Computed values

[r2SCAN on HSE06 geometries] wurtzite AlN (P63mc), interstitial N next to interstitial N, charge +1, spin 1/2, about C1 symmetry, nucleus: N with 1 N at 1.40 Å and 3 Al at 1.88 to 1.93 Å, 1.4 Å from the atom with the most spin: ¹⁴N NQCC = 5.15 MHz, spin-up minus spin-down electron count in the atom's Voronoi cell = 0.058 electrons